Calculated properties

Crystal & Symmetry & Method & Result \\
\hline
monoclinic F1 O1 V1 & #14 & r2SCAN+U shifted to the HSE06 gap & n(0) 2.13; clamped-ion dielectric permittivity ε(∞) 4.53; refractive index at a wavelength of 589 nm 2.39; Δn(λ → ∞) 0.241; Δn at 589 nm 0.501; direct absorption edge (α = 1 μm⁻¹) 2.52 eV \\
orthorhombic K2 O5 Os1 Sr1 & #71 & r2SCAN & Néel temperature 71 K; T$_{MFA}$ 509 K; Curie-Weiss temperature θ$_{CW}$ -470 K; spin-wave bandwidth 178 meV; maximum magnon velocity 100 km s⁻¹ \\
MAX-phase Mn$_2$GaC & - & r2SCAN & C$_{abs}$/V of a small sphere in water (400–700 nm) 12 μm²/μm³; C$_{abs}$/V of a small sphere in water (700–1350 nm) 3.9 μm²/μm³ \\
monoclinic TiC$_2$N$_6$H$_{12}$F$_6$ & #12 & r2SCAN+rVV10 shifted to the HSE06 gap & n(0) 1.54; clamped-ion dielectric permittivity ε(∞) 2.38; refractive index at a wavelength of 589 nm 1.56; Δn(λ → ∞) 0.136; Δn at 589 nm 0.143; Abbe number 47 \\
tetragonal Au1 Pd2 Zn5 & #139 & r2SCAN & electronic density of states at the Fermi level N(E$_F$) 0.29 per eV per atom \\
monoclinic Cl5 P1 & #12 & r2SCAN+rVV10 & electron m* (∥ b) 1.9 m₀; effective mass of electrons at an angle of 8° to [10$\bar{1}$] 3.4 m₀; effective mass of electrons at an angle of 25° to [101] 3.9 m₀ \\
ScCuP2 & P4/nmm & r2SCAN & volume 15.0 Å³/atom \\
LaMo(PO4)2 & P-3m1 & r2SCAN+U & in-plane (ab) hole effective mass 2.8 m₀ \\
monoclinic Al3 Mo1 & #12 & r2SCAN & stiffness matrix element C$_{44}$ 128 GPa; stiffness matrix element C$_{55}$ 93.6 GPa; stiffness matrix element C$_{66}$ 132 GPa; stiffness matrix element C$_{15}$ 1.4 GPa; stiffness matrix element C$_{25}$ -0.5 GPa; stiffness matrix element C$_{35}$ -23.4 GPa \\
tetragonal As1 In2 Sb1 & #115 & r2SCAN+rVV10 & imaginary part of the dielectric constant due to interband transitions at 3 eV 11; imaginary part of the dielectric constant due to interband transitions at 5 eV 9.8 \\
monoclinic Cl8 K1 Np1 Pb2 & #10 & r2SCAN+rVV10 & nearest-neighbour Np–Cl distance 2.74 angstrom; nearest-neighbour Pb–Cl distance 2.81 angstrom; nearest-neighbour K–Cl distance 3.02 angstrom \\
triclinic C$_6$H$_8$Na$_2$O$_{11}$S$_2$ & #2 & r2SCAN+rVV10 & Pugh's ratio B/G 2.12; longitudinal wave speed c$_L$ 4.54 km s⁻¹; v$_t$ 2.44 km s⁻¹; average speed of sound 2.73 km s⁻¹; Debye temperature (Θ$_D$) 382 K; κ$_{min}$ 1.2 W/(m K) \\
Cs2LiGaP2 & Ibam & r2SCAN+rVV10 & ⟨q$_{Bader}$⟩(Cs) 0.69 e; ⟨q$_{Bader}$⟩(Li) 0.87 e; ⟨q$_{Bader}$⟩(Ga) 0.78 e; ⟨q$_{Bader}$⟩(P) -1.51 e \\
BaZnSn2F8 & P-1 & r2SCAN+rVV10 shifted to the HSE06 gap & n(0) 1.75; clamped-ion dielectric permittivity ε(∞) 3.07; refractive index at a wavelength of 589 nm 1.79; Δn(λ → ∞) 0.084; Δn at 589 nm 0.107; Abbe number 28 \\
pyrite-type RuSe$_2$ & - & r2SCAN & dE_g/dP -6.5 meV/GPa; theoretical dE_g/d ln V 0.97 eV; theoretical rate of change of the minimum vertical gap with the natural logarithm of volume 0.42 eV; bulk modulus 149 GPa \\
monoclinic K3 Nb1 Pb2 S6 & #12 & r2SCAN+rVV10 & formation energy per atom -1.15 eV/atom \\